With PBEsol, we obtain for the orthorhombic H2Sr (001) surface (10.8 Å thick layer) an ionization energy of 4.22 eV.